DFT results

| formula | case | functional | remark | adsorption energy of the intact molecule, negative when bound [eV] |
|---|---|---|---|---|
| amorphous SiO2 with 4.1 OH per nm² | bis(acetylacetonato)dicarbonylruthenium adsorbed on a full inhibitor layer of acetic acid (bound by AcOH + OH* → C2H3O2* + H2O; 3.4 per nm²), 1.45 nm² cell | optB88-vdW//r2SCAN+rVV10 | not checked against measurements; crowded by its periodic images; one patch of a glass that a learned potential made; the slab has a lower form | -1.41 |
| clean W(110) surface | tetrakis(ethylmethylamido)hafnium adsorbed on a full inhibitor layer of aniline (bound by aniline → C6H6N* + ½ H2; 2.0 per nm²), less one molecule per cell,, 1.48 nm² cell | rev-vdW-DF2//r2SCAN+rVV10 | not checked against measurements | -1.55 |